Calculated properties

interstitial O2 in a-InGaZnO4, charge 0, as a triplet O2 molecule, with O bonded to no metal, and O bonded to Zn at 2.46 Å
functional: r2SCAN meta-GGA
remark: a learned potential made the glass
length of the O-O bond: 1.214 angstrom
maximum harmonic wavenumber ν̃_max of the defect atoms, host held fixed: 1516 1/cm
avg. Bader charge per atom of that O: -0.07 e